Relaxed structures from a DFT study of these cases:
- Sc in place of one Ta atom 0.8 Å below the Si-terminated TaSi2(10-12) surface
- Sc in place of one Ta atom 1.2 Å below the Si-terminated TaSi2(10-12) surface
- Sc in place of one Ta atom 3.3 Å below the Si-terminated TaSi2(10-12) surface
- Sc in place of one Ta atom 4.2 Å below the Si-terminated TaSi2(10-12) surface

They can include metastable forms, forms that only their symmetry keeps from distorting, and reference structures, such as a clean host or a free molecule. Many lattices were held, and may come from another functional. Learned potentials proposed many of the starting structures, and made any amorphous part.

A slab (1 Sc, 52 Si and 23 Ta atoms), relaxed in rev-vdW-DF2 with the first 24 atoms held:
76
Lattice="9.6002 0 0 0 10.607 0 0 0 23.9" pbc="T T F"
Si 1.147 6.573 5.538
Si 5.947 6.573 5.538
Si 3.547 10.157 5.5
Si 8.347 10.157 5.5
Si 2.4 2.47 5.988
Si 7.2 2.47 5.988
Si 3.654 5.536 6.361
Si 8.454 5.536 6.361
Ta 1.2 9.047 6.38
Ta 6 9.047 6.38
Ta 0 1.433 6.81
Ta 4.8 1.433 6.81
Ta 1.2 4.425 7.24
Ta 6 4.425 7.24
Si 3.654 7.937 7.259
Si 8.454 7.937 7.259
Si 2.4 0.395 7.632
Si 7.2 0.395 7.632
Si 3.547 3.315 8.12
Si 8.347 3.315 8.12
Si 1.147 6.899 8.082
Si 5.947 6.899 8.082
Si 0 9.819 8.569
Si 4.8 9.819 8.569
Si 1.254 2.266 8.926
Si 6.057 2.266 8.924
Ta 3.585 5.794 8.981
Ta 8.394 5.792 8.985
Ta 2.392 8.764 9.413
Ta 7.19 8.772 9.407
Ta 3.593 1.16 9.825
Ta 8.401 1.16 9.825
Si 1.248 4.677 9.827
Si 6.05 4.672 9.831
Si 4.792 7.753 10.22
Si 0.004 7.756 10.263
Si 1.142 0.035 10.708
Si 5.928 0.052 10.712
Si 3.564 3.656 10.664
Si 8.339 3.656 10.688
Si 7.166 6.573 11.143
Si 2.37 6.602 11.164
Ta 1.218 2.54 11.542
Ta 6.015 2.541 11.537
Si 8.434 9.634 11.546
Si 3.634 9.624 11.562
Ta 4.8 5.565 11.974
Ta 9.597 5.556 11.963
Si 3.684 1.409 12.415
Si 8.476 1.444 12.426
Ta 5.975 8.516 12.418
Ta 1.124 8.511 12.56
Si 2.417 4.488 12.755
Si 7.203 4.49 12.859
Si 1.143 0.443 13.223
Si 5.963 0.382 13.316
Si 3.475 7.408 13.333
Si 8.228 7.385 13.302
Si 4.798 3.267 13.745
Si 0.004 3.37 13.748
Ta 3.605 9.887 14.135
Ta 8.367 9.924 14.083
Si 1.286 6.272 14.194
Si 5.969 6.383 14.269
Ta 2.418 2.309 14.459
Ta 7.204 2.304 14.484
Ta 3.606 5.206 14.912
Si 6.034 8.972 15.081
Sc 8.39 5.261 15.242
Si 1.247 9.713 15.296
Si 0.046 1.327 15.371
Si 4.895 1.256 15.355
Si 9.442 7.823 15.38
Si 5.858 4.193 15.739
Si 4.041 7.662 15.69
Si 1.242 4.234 15.765

A slab (1 Sc, 52 Si and 23 Ta atoms), relaxed in rev-vdW-DF2 with the first 24 atoms held:
76
Lattice="9.6002 0 0 0 10.607 0 0 0 23.9" pbc="T T F"
Si 1.147 6.573 5.538
Si 5.947 6.573 5.538
Si 3.547 10.157 5.5
Si 8.347 10.157 5.5
Si 2.4 2.47 5.988
Si 7.2 2.47 5.988
Si 3.654 5.536 6.361
Si 8.454 5.536 6.361
Ta 1.2 9.047 6.38
Ta 6 9.047 6.38
Ta 0 1.433 6.81
Ta 4.8 1.433 6.81
Ta 1.2 4.425 7.24
Ta 6 4.425 7.24
Si 3.654 7.937 7.259
Si 8.454 7.937 7.259
Si 2.4 0.395 7.632
Si 7.2 0.395 7.632
Si 3.547 3.315 8.12
Si 8.347 3.315 8.12
Si 1.147 6.899 8.082
Si 5.947 6.899 8.082
Si 0 9.819 8.569
Si 4.8 9.819 8.569
Si 1.251 2.263 8.932
Si 6.053 2.264 8.928
Ta 3.587 5.786 8.974
Ta 8.388 5.786 8.986
Ta 2.392 8.766 9.415
Ta 7.192 8.767 9.41
Ta 3.596 1.159 9.82
Ta 8.397 1.162 9.825
Si 1.237 4.671 9.833
Si 6.054 4.668 9.834
Si 4.797 7.745 10.214
Si 9.588 7.744 10.225
Si 1.137 0.055 10.717
Si 5.938 0.053 10.715
Si 3.552 3.654 10.681
Si 8.344 3.658 10.702
Si 2.39 6.575 11.153
Si 7.191 6.568 11.178
Ta 6.008 2.537 11.541
Si 3.652 9.633 11.548
Si 8.448 9.634 11.549
Ta 1.209 2.539 11.553
Ta 0.009 5.565 11.995
Ta 4.812 5.557 11.974
Si 3.656 1.416 12.408
Si 8.471 1.445 12.423
Ta 1.184 8.528 12.397
Ta 5.984 8.513 12.409
Si 2.386 4.516 12.772
Si 7.204 4.487 12.87
Si 5.951 0.355 13.342
Si 3.517 7.409 13.277
Si 8.34 7.418 13.34
Si 1.161 0.354 13.369
Si 4.776 3.278 13.731
Si 9.584 3.355 13.758
Ta 3.558 9.868 14.121
Ta 8.36 9.908 14.109
Si 1.193 6.449 14.31
Si 5.981 6.388 14.294
Ta 2.398 2.324 14.453
Ta 7.165 2.288 14.485
Ta 3.591 5.236 14.908
Si 1.186 8.898 15.021
Si 5.989 8.859 15.041
Si 4.819 1.287 15.321
Si 0.003 1.39 15.317
Sc 8.363 5.232 15.261
Si 5.814 4.184 15.734
Si 1.247 4.299 15.728
Si 3.853 7.679 15.677
Si 8.622 7.843 15.767

A slab (1 Sc, 52 Si and 23 Ta atoms), relaxed in rev-vdW-DF2 with the first 24 atoms held:
76
Lattice="9.6002 0 0 0 10.607 0 0 0 23.9" pbc="T T F"
Si 1.147 6.573 5.538
Si 5.947 6.573 5.538
Si 3.547 10.157 5.5
Si 8.347 10.157 5.5
Si 2.4 2.47 5.988
Si 7.2 2.47 5.988
Si 3.654 5.536 6.361
Si 8.454 5.536 6.361
Ta 1.2 9.047 6.38
Ta 6 9.047 6.38
Ta 0 1.433 6.81
Ta 4.8 1.433 6.81
Ta 1.2 4.425 7.24
Ta 6 4.425 7.24
Si 3.654 7.937 7.259
Si 8.454 7.937 7.259
Si 2.4 0.395 7.632
Si 7.2 0.395 7.632
Si 3.547 3.315 8.12
Si 8.347 3.315 8.12
Si 1.147 6.899 8.082
Si 5.947 6.899 8.082
Si 0 9.819 8.569
Si 4.8 9.819 8.569
Si 1.25 2.267 8.928
Si 6.049 2.263 8.935
Ta 3.59 5.788 8.978
Ta 8.387 5.789 8.974
Ta 2.389 8.77 9.408
Ta 7.19 8.767 9.408
Ta 3.599 1.164 9.825
Ta 8.399 1.164 9.833
Si 1.246 4.675 9.822
Si 6.042 4.672 9.83
Si 4.793 7.748 10.22
Si 9.588 7.745 10.224
Si 1.129 0.053 10.697
Si 5.937 0.053 10.724
Si 8.334 3.648 10.707
Si 3.55 3.651 10.695
Si 2.376 6.577 11.152
Si 7.186 6.562 11.164
Ta 1.187 2.546 11.543
Ta 5.995 2.541 11.548
Si 3.66 9.642 11.547
Si 8.447 9.642 11.546
Ta 0.007 5.549 11.965
Ta 4.799 5.561 11.969
Si 3.671 1.448 12.42
Ta 1.185 8.522 12.418
Ta 5.979 8.525 12.407
Si 8.389 1.46 12.466
Si 2.392 4.503 12.788
Si 7.17 4.517 12.816
Si 1.165 0.384 13.239
Si 3.518 7.415 13.278
Si 8.328 7.395 13.296
Si 5.987 0.375 13.362
Si 0.006 3.289 13.787
Si 4.85 3.244 13.865
Ta 3.539 9.883 14.119
Ta 8.375 9.872 14.107
Si 1.197 6.404 14.275
Si 5.989 6.441 14.255
Ta 2.402 2.311 14.463
Sc 7.281 2.234 14.839
Ta 3.615 5.256 14.914
Ta 8.408 5.277 14.934
Si 6.014 8.925 15.05
Si 1.186 9.032 15.09
Si 0.313 0.981 15.416
Si 4.773 1.227 15.393
Si 1.179 4.345 15.713
Si 3.914 7.699 15.672
Si 8.852 7.672 15.704
Si 5.974 4.545 15.784

A slab (1 Sc, 52 Si and 23 Ta atoms), relaxed in rev-vdW-DF2 with the first 24 atoms held:
76
Lattice="9.6002 0 0 0 10.607 0 0 0 23.9" pbc="T T F"
Si 1.147 6.573 5.538
Si 5.947 6.573 5.538
Si 3.547 10.157 5.5
Si 8.347 10.157 5.5
Si 2.4 2.47 5.988
Si 7.2 2.47 5.988
Si 3.654 5.536 6.361
Si 8.454 5.536 6.361
Ta 1.2 9.047 6.38
Ta 6 9.047 6.38
Ta 0 1.433 6.81
Ta 4.8 1.433 6.81
Ta 1.2 4.425 7.24
Ta 6 4.425 7.24
Si 3.654 7.937 7.259
Si 8.454 7.937 7.259
Si 2.4 0.395 7.632
Si 7.2 0.395 7.632
Si 3.547 3.315 8.12
Si 8.347 3.315 8.12
Si 1.147 6.899 8.082
Si 5.947 6.899 8.082
Si 0 9.819 8.569
Si 4.8 9.819 8.569
Si 1.255 2.27 8.93
Si 6.05 2.264 8.932
Ta 3.586 5.787 8.968
Ta 8.39 5.788 8.98
Ta 2.387 8.772 9.408
Ta 7.194 8.769 9.407
Ta 3.603 1.166 9.831
Ta 8.399 1.167 9.83
Si 1.241 4.679 9.828
Si 6.053 4.676 9.826
Si 9.584 7.751 10.223
Si 4.806 7.724 10.253
Si 5.933 0.04 10.716
Si 1.125 0.051 10.722
Si 3.546 3.654 10.685
Si 8.358 3.654 10.688
Si 2.379 6.574 11.138
Si 7.164 6.604 11.14
Ta 1.207 2.546 11.549
Ta 6.012 2.55 11.545
Si 3.638 9.644 11.549
Si 8.444 9.642 11.565
Ta 4.792 5.54 11.961
Ta 9.598 5.565 11.98
Si 3.655 1.44 12.435
Si 8.48 1.435 12.439
Ta 1.173 8.519 12.412
Sc 5.931 8.497 12.581
Si 2.378 4.516 12.793
Si 7.205 4.493 12.79
Si 1.164 0.375 13.332
Si 5.967 0.436 13.287
Si 3.415 7.379 13.31
Si 8.308 7.409 13.343
Si 0.018 3.275 13.804
Si 4.813 3.311 13.781
Ta 3.548 9.911 14.109
Ta 8.385 9.902 14.155
Si 6.061 6.295 14.252
Si 1.191 6.427 14.288
Ta 2.413 2.309 14.5
Ta 7.21 2.318 14.498
Ta 8.429 5.228 14.931
Ta 3.615 5.253 14.925
Si 1.238 8.975 15.08
Si 6.004 9.522 15.285
Si 0.097 1.271 15.363
Si 4.87 1.271 15.376
Si 4.408 7.728 15.518
Si 5.974 4.319 15.736
Si 1.215 4.363 15.712
Si 8.851 7.665 15.704

A slab (1 Sc, 52 Si and 23 Ta atoms), relaxed in rev-vdW-DF2 with the first 24 atoms held:
76
Lattice="9.6002 0 0 0 10.607 0 0 0 23.9" pbc="T T F"
Si 1.147 6.573 5.538
Si 5.947 6.573 5.538
Si 3.547 10.157 5.5
Si 8.347 10.157 5.5
Si 2.4 2.47 5.988
Si 7.2 2.47 5.988
Si 3.654 5.536 6.361
Si 8.454 5.536 6.361
Ta 1.2 9.047 6.38
Ta 6 9.047 6.38
Ta 0 1.433 6.81
Ta 4.8 1.433 6.81
Ta 1.2 4.425 7.24
Ta 6 4.425 7.24
Si 3.654 7.937 7.259
Si 8.454 7.937 7.259
Si 2.4 0.395 7.632
Si 7.2 0.395 7.632
Si 3.547 3.315 8.12
Si 8.347 3.315 8.12
Si 1.147 6.899 8.082
Si 5.947 6.899 8.082
Si 0 9.819 8.569
Si 4.8 9.819 8.569
Si 6.022 2.241 8.94
Si 1.247 2.265 8.94
Ta 3.585 5.791 8.973
Ta 8.39 5.785 8.976
Ta 2.389 8.764 9.41
Ta 7.194 8.761 9.407
Ta 3.597 1.161 9.835
Ta 8.4 1.15 9.833
Si 1.246 4.665 9.835
Si 6.055 4.667 9.834
Si 4.795 7.745 10.218
Si 9.588 7.75 10.224
Si 5.95 0.043 10.694
Si 1.135 0.053 10.728
Si 3.532 3.666 10.688
Si 8.346 3.663 10.698
Si 2.384 6.569 11.158
Si 7.186 6.577 11.157
Ta 1.204 2.54 11.566
Sc 6.012 2.529 11.572
Si 3.644 9.636 11.552
Si 8.448 9.645 11.559
Ta 0.01 5.572 11.988
Ta 4.807 5.569 11.988
Si 3.643 1.43 12.439
Ta 1.179 8.512 12.415
Ta 5.975 8.521 12.415
Si 8.476 1.433 12.453
Si 2.386 4.515 12.808
Si 7.181 4.512 12.832
Si 3.523 7.409 13.286
Si 8.322 7.413 13.292
Si 5.979 0.348 13.395
Si 1.168 0.356 13.354
Si -0.001 3.299 13.803
Si 4.807 3.323 13.829
Ta 3.56 9.876 14.124
Ta 8.373 9.869 14.143
Si 1.19 6.432 14.315
Si 5.992 6.43 14.311
Ta 2.398 2.315 14.505
Ta 7.2 2.316 14.524
Ta 3.6 5.271 14.95
Ta 8.407 5.267 14.951
Si 1.21 8.898 15.059
Si 6.009 8.901 15.06
Si 0.039 1.292 15.335
Si 4.827 1.289 15.347
Si 1.178 4.349 15.723
Si 5.981 4.38 15.75
Si 3.885 7.704 15.688
Si 8.694 7.694 15.695
